## Bi2SbTe in R-3m
MS0 results
electronic density of states near the Fermi level (within about 0.2 eV): 0.629 states/eV per atom
Fermi-surface average of v_F: 10.52 10⁵ m/s

## FeCoGa(100) in I4mm, 5.7 Å film
HSE06 results
magnetic moment: 1.6 μ_B/atom